| Compound | Space group | Case | Theory | net spin moment [μ_B/atom] |
|---|---|---|---|---|
| CuAlCr4S8 (copper aluminum chromium sulfide) | F-43m | (001) plane strained biaxially by +1.5%, remaining dimensions unchanged | DFT (PBE) | 0.86 |